Relaxed structures from a DFT study of these cases:
- C on O's site with added H near the interface of amorphous HfO2 on amorphous In3GaZn2O8
- C on O's site near the interface of amorphous HfO2 on amorphous In3GaZn2O8

They can include metastable forms and reference structures, such as a clean host or a free molecule. Learned potentials proposed many of the starting structures, and made any amorphous part.

A periodic cell (CGa10HHf40In30O159Zn20, charge +5), relaxed in r2SCAN:
261
Lattice="11 0 0 0 11 0 0 0 26.6804" pbc="T T T"
In 1.736 9.231 0.293
O 4.37 5.698 0.365
O 5.087 10.972 0.525
Ga 0.837 4.063 0.753
O 3.478 8.224 0.757
In 9.63 1.814 0.94
O 10.516 5.374 0.923
Zn 5.027 1.855 1.041
O 0.431 7.749 1.153
O 6.971 5.282 1.439
Zn 6.913 7.375 1.437
O 7.437 9.609 1.487
O 8.867 7.322 1.609
In 9.62 9.386 1.799
O 0.558 2.602 1.917
O 0.702 10.177 1.932
In 1.846 0.93 2.017
O 1.933 5.008 2.03
In 4.846 9.476 1.969
In 3.642 6.472 2.124
Zn 7.201 0.402 2.173
In 8.864 5.249 2.3
O 3.535 2.145 2.37
Ga 0.729 6.422 2.433
O 9.228 0.403 2.476
O 6.341 2.238 2.494
Zn 5.87 4.103 2.452
O 9.107 3.189 2.719
O 5.382 7.584 2.781
O 3.133 10.391 2.964
Zn 2.979 3.745 3.289
O 2.114 7.272 3.376
O 4.545 4.984 3.519
O 5.806 10.674 3.526
Zn 4.31 0.886 3.731
O 10.518 5.827 3.69
In 1.56 9.209 3.724
Zn 7.74 2.348 3.843
In 10.916 3.412 3.924
O 10.278 9.069 3.902
O 0.694 1.273 4.207
O 7.9 5.657 4.196
In 9.985 0.114 4.496
In 5.759 6.583 4.629
In 9.247 7.366 4.644
O 8.03 0.646 4.896
O 1.8 3.733 4.856
O 7.28 8.049 5.031
In 6.644 9.93 5.29
O 3.591 1.438 5.391
O 7.005 3.07 5.513
O 9.706 3.578 5.638
Ga 8.044 4.629 5.753
O 3.86 6.893 5.808
O 1.854 9.243 5.806
In 1.591 1.534 6.096
In 2.564 5.252 6.08
O 6.265 5.415 6.256
O 4.753 9.725 6.427
O 10.697 0.187 6.538
Zn 5.387 3.531 6.517
O 9.919 8.028 6.523
Ga 3.364 8.482 6.541
Ga 4.265 0.48 6.796
In 7.664 1.484 6.792
Zn 0.283 9.332 6.931
O 0.863 5.594 7.202
O 7.435 10.429 7.193
O 3.722 4.009 7.25
O 5.613 1.589 7.386
O 8.756 5.375 7.382
In 10.473 4.035 7.606
O 2.715 0.536 7.787
Ga 9.153 7.111 7.847
O 0.771 2.387 7.901
Zn 6.478 6.049 8.002
O 8.923 2.321 8.157
O 2.829 8.22 8.388
In 10.335 0.738 8.558
O 6.359 4.11 8.655
Zn 1.326 6.718 8.671
O 7.545 7.584 8.684
O 0.454 9.811 8.937
In 6.883 9.614 8.955
In 4.378 4.418 9.226
Zn 5.443 1.418 9.303
Zn 2.127 2.185 9.252
O 10.421 7.129 9.259
In 2.63 10.14 9.355
O 2.688 5.528 9.588
O 5.285 6.47 9.588
O 4.932 10.516 9.586
In 7.981 3.497 9.727
O 8.889 10.16 9.655
O 9.968 4.295 9.817
O 3.98 2.5 9.903
Ga 10.248 8.893 10.134
In 3.601 7.385 10.298
O 7.044 1.708 10.415
O 10.192 1.37 10.575
O 2.171 0.654 10.662
Ga 9.73 5.961 10.733
In 6.841 7.103 10.885
O 1.511 3.142 11.037
O 1.54 7.201 11.007
O 7.914 5.332 11.113
O 6.545 9.147 11.073
O 9.039 7.706 11.239
In 8.462 0.46 11.296
O 3.368 9.18 11.393
In 1.846 5.118 11.492
Ga 5.016 10.11 11.544
H 5.953 1.469 11.584
Zn 0.638 0.331 11.717
O 10.926 9.517 11.835
In 3.302 2.122 11.909
In 10.605 3.068 11.85
O 3.814 4.218 12.033
O 5.318 0.987 12.2
O 10.697 5.255 12.216
O 5.191 6.837 12.432
O 8.501 2.758 12.503
In 1.508 8.315 12.738
O 10.812 1.34 13.125
Zn 7.891 5.412 13.145
In 9.225 8.655 13.093
O 8.213 10.536 13.113
C 7.707 3.442 13.238
Ga 4.186 5.499 13.214
O 2.598 1.008 13.536
O 2.409 6.303 13.503
O 5.208 9.935 13.553
O 7.688 7.26 13.779
Zn 5.818 8.065 13.844
O 6.777 2.832 13.852
O 1.043 3.755 13.87
O 10.812 7.543 13.867
Hf 6.315 0.546 14.347
Hf 0.332 5.594 14.323
Zn 3.38 10.413 14.35
Zn 9.694 0.581 14.615
O 2.372 8.718 14.612
Hf 1.129 1.904 14.734
O 4.379 5.266 15.011
O 4.988 1.879 15.204
O 9.525 5.268 15.18
O 8.008 0.426 15.447
O 0.424 10.879 15.375
O 10.28 2.346 15.533
Hf 3.158 7.072 15.522
Zn 8.118 6.639 15.603
O 4.978 7.972 15.606
Hf 5.663 3.811 15.847
O 1.417 5.986 16.005
O 5.768 10.736 16.161
O 2.37 2.334 16.266
O 3.027 10.669 16.281
O 6.797 5.397 16.381
O 7.385 2.778 16.478
Hf 9.228 3.694 16.542
Hf 1.278 9.756 16.755
Hf 4.244 1.095 16.971
O 7.69 7.938 16.955
Hf 5.825 8.933 17.214
O 2.549 7.896 17.332
Hf 7.767 0.908 17.393
O 4.589 3.41 17.398
O 10.769 8.186 17.366
O 0.131 4.149 17.552
O 9.477 10.704 17.718
Hf 1.997 3.315 17.947
Hf 0.869 6.533 17.954
O 8.735 4.837 18.118
O 9.23 2.152 18.224
O 5.919 1.243 18.351
Hf 7.06 6.007 18.369
O 5.323 7.392 18.423
Hf 9.035 8.793 18.376
O 4.499 9.932 18.498
O 7.212 9.988 18.497
O 1.251 10.701 18.491
O 3.324 1.859 18.724
O 2.246 5.151 18.81
O 0.85 2.171 19.137
Hf 10.466 0.589 19.295
O 6.014 4.769 19.343
Hf 5.226 2.978 19.52
Hf 10.092 3.735 19.476
O 8.315 7.208 19.501
Hf 3.685 8.171 19.49
O 10.72 5.886 19.561
O 1.543 7.67 19.711
O 10.054 9.442 19.993
Hf 5.906 10.722 20.072
Hf 2.486 0.684 20.185
O 6.831 2.394 20.516
O 9.802 1.986 20.715
O 8.668 4.531 20.661
O 3.651 6.583 20.736
O 4.507 1.03 20.765
Hf 1.564 5.74 20.785
O 2.694 9.707 20.756
O 5.069 9.045 20.913
O 0.601 0.185 21.041
O 0.479 3.998 21.079
O 4.282 3.69 21.175
Hf 9.294 6.352 21.186
Hf 0.694 9.067 21.257
O 7.379 10.625 21.354
O 2.274 1.931 21.77
O 0.138 6.977 21.896
Hf 7.537 3.451 22.003
O 8.04 7.609 22.117
Hf 0.271 2.128 22.165
Hf 4.446 5.485 22.3
O 6.449 5.169 22.403
O 2.288 5.619 22.63
Hf 4.156 2.145 22.706
Hf 3.907 9.116 22.663
Hf 8.212 9.522 22.7
O 10.23 9.389 22.809
O 1.972 8.555 22.853
O 4.191 0.019 23.137
O 8.897 5.34 23.057
O 6.216 2.34 23.241
O 8.948 2.589 23.279
O 4.831 7.361 23.302
O 0.592 0.666 23.748
O 4.062 4.032 23.663
O 0.47 3.255 23.845
Hf 7.286 6.564 23.835
Hf 1.374 6.868 23.915
O 7.285 8.624 24.291
O 8.625 10.908 24.273
O 3.224 1.82 24.59
Hf 9.743 4.199 24.572
Hf 7.524 1.685 24.698
Hf 10.511 10.234 24.733
O 6.138 0.168 24.927
O 10.949 5.893 24.936
O 3.756 9.169 24.878
O 5.772 5.775 25.011
O 2.817 6.285 25.116
Hf 4.131 0.096 25.289
Hf 1.191 1.875 25.301
O 0.598 8.487 25.269
O 8.055 3.489 25.49
O 8.439 6.217 25.496
Hf 3.867 4.284 25.635
Hf 4.51 7.352 25.629
Hf 7.282 9.864 26.09
O 10.855 0.542 26.231
O 10.607 3.103 26.202
O 9.297 9.127 26.231
O 5.322 3.107 26.322
O 2.181 3.48 26.319
Zn 6.765 4.649 26.317
Hf 10.046 7.1 26.382
O 2.392 0.281 26.528
O 6.048 8.268 26.585
O 7.915 0.938 26.668

A periodic cell (CGa10HHf40In30O159Zn20, charge +5), relaxed in r2SCAN:
261
Lattice="11 0 0 0 11 0 0 0 26.6804" pbc="T T T"
O 4.359 5.727 0.35
In 1.72 9.25 0.282
O 5.07 -0.001 0.514
Ga 0.827 4.08 0.741
O 3.466 8.25 0.738
In 9.62 1.833 0.93
O 10.497 5.384 0.9
Zn 5.003 1.875 1.048
O 0.413 7.766 1.137
O 6.967 5.308 1.407
Zn 6.899 7.397 1.425
O 7.424 9.634 1.468
O 8.853 7.337 1.601
In 9.606 9.397 1.782
O 0.545 2.618 1.902
O 0.686 10.198 1.915
In 1.835 0.952 2.014
O 1.918 5.03 2.012
In 4.823 9.505 1.957
In 3.623 6.499 2.108
Zn 7.194 0.435 2.157
In 8.848 5.254 2.288
O 9.22 0.412 2.448
O 3.519 2.171 2.378
Zn 5.854 4.128 2.405
Ga 0.714 6.44 2.418
O 6.349 2.273 2.463
O 9.097 3.199 2.706
O 5.364 7.612 2.754
O 3.111 10.416 2.963
Zn 2.975 3.778 3.304
O 2.095 7.303 3.348
O 4.542 5.013 3.475
O 5.778 10.719 3.486
Zn 4.275 0.911 3.75
O 10.495 5.847 3.665
In 1.53 9.231 3.706
Zn 7.704 2.415 3.853
In 10.922 3.434 3.912
O 10.255 9.087 3.891
O 0.681 1.298 4.197
O 7.868 5.648 4.19
In 9.952 0.144 4.463
In 5.74 6.585 4.596
In 9.21 7.374 4.6
O 7.997 0.689 4.854
O 1.794 3.808 4.853
O 7.253 8.07 4.96
In 6.627 9.951 5.226
O 3.57 1.481 5.41
O 6.938 3.098 5.543
O 9.68 3.598 5.588
O 3.841 6.914 5.745
Ga 7.998 4.639 5.767
O 1.827 9.265 5.783
In 1.551 1.434 6.108
In 2.559 5.278 6.127
O 6.234 5.465 6.26
O 4.746 9.768 6.366
O 10.667 0.131 6.486
O 9.857 7.94 6.509
Ga 3.365 8.51 6.477
Zn 5.376 3.579 6.715
Ga 4.278 0.52 6.803
In 7.611 1.494 6.769
Zn 0.222 9.25 6.883
O 7.436 10.434 7.124
O 0.883 5.535 7.31
O 3.707 4.169 7.422
O 8.709 5.275 7.426
O 5.597 1.603 7.465
In 10.47 3.97 7.552
O 2.708 0.529 7.76
Ga 9.031 7.046 7.823
O 0.745 2.314 7.908
Zn 6.218 6.095 8.011
O 8.943 2.326 8.066
O 2.897 8.214 8.304
In 10.248 0.638 8.508
O 7.405 7.572 8.612
O 6.225 4.167 8.676
Zn 1.173 6.559 8.87
In 6.843 9.624 8.866
O 0.448 9.79 8.85
O 10.247 7.018 9.225
Zn 2.096 2.101 9.272
In 2.585 10.089 9.252
Zn 5.449 1.369 9.439
In 4.283 4.42 9.456
O 8.928 10.008 9.547
In 7.934 3.542 9.578
O 4.894 10.434 9.567
O 5.189 6.485 9.712
O 9.955 4.231 9.824
O 3.936 2.439 9.889
O 2.564 5.546 9.984
O 7.165 1.702 10.216
In 3.455 7.446 10.233
Ga 10.456 8.78 10.175
O 10.129 1.238 10.537
O 1.253 7.739 10.637
O 2.229 0.498 10.675
Ga 9.711 5.939 10.764
In 6.91 7.188 10.783
O 7.903 5.353 11.011
In 8.316 0.282 11.116
O 1.527 2.955 11.092
O 6.627 9.23 11.063
O 9.092 7.702 11.297
In 10.487 3.043 11.57
O 3.497 9.015 11.588
Ga 5.042 10.107 11.572
Zn 0.638 0.371 11.686
In 3.453 1.922 11.911
In 1.922 4.815 11.851
O 10.887 9.611 11.935
O 3.973 4.077 12.068
O 10.77 5.218 12.189
O 5.278 0.858 12.253
O 5.716 6.556 12.643
In 1.549 8.34 12.642
O 8.521 2.856 12.722
O 10.887 1.516 13.047
Zn 7.504 5.55 13.026
In 9.277 8.738 13.113
O 8.22 10.643 13.055
Ga 4.361 5.441 13.17
O 2.647 6.412 13.23
C 7.612 3.576 13.27
O 2.545 0.936 13.566
O 5.266 9.844 13.658
O 10.892 7.518 13.796
O 6.673 2.96 13.877
O 1.294 3.914 13.893
O 7.827 7.396 13.886
Zn 5.959 8.065 13.944
Zn 9.347 1.148 14.11
Hf 6.248 0.58 14.246
Hf 0.193 5.618 14.322
Zn 3.408 10.35 14.314
Hf 1.17 2.039 14.648
O 2.333 8.699 14.606
O 4.331 5.241 14.992
O 4.962 1.868 15.223
O 8.004 0.604 15.325
O 9.504 5.267 15.251
O 10.315 2.432 15.43
Hf 3.168 7.049 15.443
O 0.391 10.894 15.529
Zn 8.108 6.618 15.623
O 4.972 7.942 15.645
Hf 5.632 3.821 15.863
O 1.402 6.03 15.911
H 10.586 0.093 16.048
O 5.882 10.767 16.198
O 2.35 2.273 16.267
O 3.092 10.608 16.263
O 6.738 5.429 16.396
O 7.358 2.821 16.515
Hf 9.22 3.668 16.576
Hf 1.427 9.645 16.835
Hf 4.264 1.062 16.982
O 7.689 7.939 16.972
Hf 5.834 8.941 17.214
Hf 7.732 0.878 17.3
O 2.582 7.854 17.308
O 4.519 3.415 17.403
O 10.808 8.171 17.369
O 0.174 4.167 17.543
O 9.49 10.712 17.628
Hf 2.049 3.291 17.932
Hf 0.88 6.472 17.918
O 8.758 4.867 18.099
O 9.259 2.145 18.167
Hf 9.056 8.793 18.35
O 5.929 1.255 18.351
Hf 7.064 6.024 18.372
O 5.36 7.415 18.465
O 4.506 9.945 18.491
O 7.241 10.002 18.502
O 1.294 10.645 18.506
O 3.337 1.827 18.727
O 2.272 5.15 18.788
O 0.869 2.144 19.101
Hf 10.47 0.59 19.265
O 6.023 4.763 19.322
Hf 5.229 2.98 19.521
Hf 10.119 3.736 19.466
O 10.74 5.876 19.548
O 8.351 7.219 19.491
Hf 3.718 8.168 19.511
O 1.562 7.667 19.691
O 10.059 9.482 19.956
Hf 5.93 10.743 20.068
Hf 2.498 0.68 20.198
O 6.835 2.401 20.515
O 8.683 4.524 20.639
O 9.813 1.979 20.675
O 3.664 6.575 20.733
O 4.519 1.037 20.77
Hf 1.581 5.744 20.765
O 2.707 9.704 20.764
O 5.083 9.063 20.915
O 0.605 0.188 21.024
O 0.498 3.986 21.054
O 4.283 3.699 21.171
Hf 9.302 6.349 21.175
Hf 0.7 9.068 21.236
O 7.389 10.648 21.356
O 2.275 1.934 21.769
O 0.142 6.982 21.872
Hf 7.539 3.466 21.995
O 8.048 7.608 22.1
Hf 0.267 2.122 22.155
Hf 4.446 5.493 22.313
O 6.448 5.183 22.385
O 2.282 5.624 22.618
Hf 4.158 2.155 22.705
Hf 3.904 9.134 22.663
Hf 8.217 9.522 22.684
O 1.967 8.563 22.841
O 10.236 9.392 22.785
O 8.893 5.337 23.036
O 4.188 0.035 23.132
O 6.219 2.354 23.231
O 8.962 2.588 23.248
O 4.825 7.376 23.293
O 0.594 0.671 23.733
O 4.058 4.037 23.664
O 0.473 3.259 23.826
Hf 7.283 6.575 23.822
Hf 1.368 6.878 23.9
O 7.285 8.631 24.27
O 8.627 10.909 24.252
O 3.222 1.831 24.586
Hf 9.747 4.202 24.553
Hf 7.531 1.684 24.676
Hf 10.512 10.239 24.716
O 6.136 0.178 24.914
O 10.94 5.903 24.916
O 3.747 9.184 24.866
O 5.762 5.787 24.99
O 2.811 6.298 25.098
Hf 4.127 0.11 25.287
Hf 1.188 1.881 25.292
O 0.593 8.494 25.254
O 8.047 3.499 25.45
O 8.43 6.228 25.477
Hf 3.855 4.303 25.635
Hf 4.503 7.369 25.618
Hf 7.281 9.876 26.075
O 10.846 0.549 26.211
O 10.6 3.111 26.184
O 9.291 9.134 26.213
O 5.306 3.136 26.335
O 2.169 3.492 26.308
Zn 6.764 4.657 26.292
Hf 10.036 7.107 26.368
O 2.381 0.298 26.518
O 7.916 0.953 26.642
O 6.043 8.285 26.56

A periodic cell (CGa10HHf40In30O159Zn20, charge +7), relaxed in r2SCAN:
261
Lattice="11 0 0 0 11 0 0 0 26.6804" pbc="T T T"
In 1.725 9.253 0.302
O 4.368 5.711 0.377
O 5.089 10.956 0.55
Ga 0.843 4.076 0.736
O 3.469 8.245 0.789
In 9.639 1.81 0.932
O 10.541 5.393 0.942
Zn 4.994 1.829 1.038
O 0.415 7.785 1.184
O 6.949 5.259 1.433
Zn 6.898 7.351 1.39
O 8.85 7.307 1.528
O 7.453 9.594 1.487
In 9.614 9.367 1.821
O 0.559 2.634 1.918
O 1.931 5.03 2.042
In 4.838 9.491 2.018
O 0.716 10.202 1.976
In 1.859 0.956 2.069
In 3.621 6.492 2.114
Zn 7.197 0.374 2.161
In 8.847 5.291 2.289
O 3.539 2.172 2.412
Zn 5.845 4.045 2.386
Ga 0.71 6.439 2.441
O 9.231 0.426 2.503
O 6.291 2.17 2.537
O 9.083 3.221 2.692
O 5.395 7.583 2.768
O 3.169 10.439 3.045
Zn 2.947 3.776 3.287
O 2.106 7.257 3.439
O 4.551 4.963 3.53
O 5.858 10.622 3.601
O 10.504 5.843 3.709
In 1.565 9.218 3.716
Zn 4.413 0.933 3.758
Zn 7.777 2.284 3.805
In 10.9 3.475 3.877
O 10.221 9.059 3.902
O 7.846 5.811 4.139
O 0.783 1.347 4.174
In 10.048 0.163 4.495
In 5.748 6.511 4.541
In 9.308 7.329 4.849
O 1.789 3.861 4.908
O 8.08 0.637 4.977
O 3.852 1.748 5.429
O 6.975 3.078 5.398
In 6.678 9.979 5.418
O 7.076 7.977 5.51
O 9.675 3.698 5.574
Ga 7.988 4.68 5.659
O 3.949 7.067 5.844
O 1.869 9.404 5.784
In 1.701 1.833 6.016
Zn 5.183 3.436 6.126
In 2.593 5.459 6.071
O 6.276 5.333 6.303
O 10.78 0.554 6.515
O 9.904 8.508 6.504
Ga 3.379 8.675 6.52
O 4.741 9.953 6.511
In 7.654 1.596 6.82
O 9.026 5.94 6.777
Ga 4.362 0.726 6.911
Zn 0.327 9.702 6.903
O 3.747 4.138 7.198
Zn 6.429 7.052 7.187
O 1.014 5.888 7.334
O 7.405 10.588 7.358
In 10.465 4.422 7.453
O 5.664 1.861 7.574
O 2.726 0.842 7.765
O 0.87 2.811 7.813
Ga 9.258 7.462 7.807
O 8.947 2.672 7.978
O 2.783 8.462 8.378
In 10.52 1.298 8.495
O 7.645 7.887 8.561
O 5.337 6.718 8.745
Zn 1.462 6.887 8.879
O 0.388 10.319 8.883
In 4.724 4.634 8.975
Zn 2.3 2.56 9.107
In 6.893 9.869 9.184
O 10.377 7.607 9.264
In 2.603 10.382 9.294
O 9.764 4.854 9.502
Zn 5.469 1.553 9.588
O 4.81 10.653 9.675
O 4.064 2.795 9.865
In 8.236 3.352 9.851
O 6.65 4.681 9.909
O 3.167 5.805 9.858
In 4.048 7.698 9.999
Ga 10.361 9.296 10.019
O 7.241 1.483 10.217
In 6.942 6.746 10.213
O 8.707 9.997 10.288
O 9.871 1.941 10.448
O 2.102 0.714 10.723
Ga 10.245 6.148 10.724
O 5.95 8.645 10.774
O 1.532 3.177 10.89
O 1.047 6.857 10.872
O 3.144 9.053 11.337
In 2.086 5.045 11.463
O 8.65 6.881 11.476
In 8.576 0.647 11.61
Ga 4.833 10.059 11.584
O 10.951 9.415 11.803
In 3.392 2 11.864
In 10.809 2.977 12.034
Zn 0.909 0.137 12.108
O 10.782 5.056 12.207
O 5.098 0.794 12.307
O 8.201 3.846 12.309
O 3.71 3.956 12.373
O 5.6 6.424 12.501
In 1.525 8.106 12.578
Zn 7.532 5.768 12.856
In 9.123 8.506 12.919
O 10.384 1.088 12.95
C 7.403 3.25 13.137
O 8 10.303 13.148
Ga 4.329 5.348 13.246
O 7.436 1.988 13.275
O 2.51 6.261 13.334
O 2.301 0.786 13.454
O 5.069 9.654 13.484
O 10.766 7.379 13.648
O 6.64 4.018 13.838
Zn 5.835 7.914 13.845
O 0.879 3.505 13.916
O 7.709 7.365 14.004
Hf 6.209 0.308 14.193
Hf 0.273 5.499 14.229
Zn 3.307 10.254 14.328
O 2.261 8.618 14.536
Zn 9.581 0.353 14.703
Hf 1.083 1.703 14.88
O 4.231 5.223 15.076
O 5.176 1.885 15.175
O 9.54 5.177 15.175
O 0.323 10.727 15.353
O 7.869 0.382 15.516
O 10.206 2.129 15.544
H 7.602 2.256 15.466
Hf 3.093 7.029 15.468
O 4.934 7.842 15.605
Zn 8.118 6.508 15.667
Hf 5.543 3.896 15.863
O 1.36 5.946 15.918
O 5.548 10.536 15.987
O 2.369 2.325 16.217
O 2.894 10.711 16.205
O 7.498 2.809 16.259
O 6.684 5.394 16.468
Hf 9.459 3.677 16.564
Hf 1.244 9.656 16.78
Hf 4.286 1.018 16.881
O 7.687 7.849 17.013
Hf 5.822 8.836 17.165
O 2.501 7.865 17.28
O 4.484 3.38 17.421
O 10.749 8.108 17.374
Hf 7.852 0.827 17.455
O 0.22 4.095 17.54
O 9.531 10.641 17.73
Hf 0.883 6.459 17.927
Hf 2.13 3.258 17.966
O 8.726 4.765 18.061
O 5.97 1.222 18.232
O 9.256 2.122 18.227
Hf 7.056 5.959 18.421
O 5.325 7.339 18.434
Hf 9.038 8.723 18.392
O 7.228 9.972 18.435
O 4.516 9.874 18.453
O 1.262 10.618 18.498
O 3.361 1.71 18.666
O 2.279 5.113 18.795
O 0.911 2.118 19.122
Hf 10.514 0.53 19.319
O 6.015 4.682 19.349
Hf 5.241 2.892 19.529
Hf 10.134 3.684 19.509
O 10.739 5.82 19.538
O 8.34 7.154 19.528
Hf 3.702 8.123 19.493
O 1.563 7.618 19.689
O 10.066 9.4 20.003
Hf 5.919 10.646 20.047
Hf 2.519 0.62 20.18
O 6.867 2.32 20.486
O 8.684 4.483 20.638
O 4.546 0.977 20.737
O 9.853 1.943 20.716
O 3.669 6.532 20.732
Hf 1.593 5.708 20.779
O 2.718 9.652 20.754
O 5.085 8.998 20.899
O 0.634 0.133 21.049
O 0.515 3.956 21.078
O 4.307 3.633 21.174
Hf 9.316 6.305 21.203
Hf 0.71 9.016 21.258
O 7.407 10.555 21.3
O 2.309 1.881 21.758
O 0.161 6.937 21.88
Hf 7.543 3.407 21.987
O 8.067 7.573 22.119
Hf 0.317 2.084 22.178
Hf 4.462 5.444 22.306
O 6.464 5.133 22.396
O 2.303 5.585 22.63
Hf 4.176 2.105 22.719
Hf 3.919 9.082 22.668
Hf 8.238 9.489 22.687
O 10.255 9.353 22.813
O 1.987 8.517 22.853
O 8.908 5.304 23.043
O 4.212 10.985 23.137
O 6.235 2.301 23.227
O 8.958 2.564 23.262
O 4.846 7.33 23.298
O 4.082 3.993 23.67
O 0.624 0.64 23.758
O 0.491 3.224 23.844
Hf 7.29 6.543 23.829
Hf 1.388 6.835 23.918
O 7.298 8.606 24.277
O 8.639 10.886 24.256
O 3.245 1.787 24.6
Hf 9.759 4.172 24.558
Hf 7.548 1.657 24.689
Hf 10.526 10.212 24.731
O 6.145 0.156 24.944
O 10.958 5.867 24.936
O 3.752 9.143 24.878
O 5.772 5.755 25.014
O 2.829 6.258 25.118
Hf 4.142 0.064 25.3
Hf 1.212 1.854 25.317
O 0.612 8.464 25.278
O 8.07 3.463 25.477
O 8.448 6.201 25.481
Hf 3.879 4.284 25.641
Hf 4.515 7.34 25.634
Hf 7.303 9.845 26.082
O 10.871 0.523 26.236
O 10.621 3.097 26.201
O 9.313 9.125 26.225
O 2.197 3.472 26.327
Zn 6.794 4.633 26.302
O 5.322 3.128 26.383
Hf 10.05 7.098 26.372
O 2.41 0.282 26.554
O 6.049 8.269 26.565
O 7.934 0.92 26.666
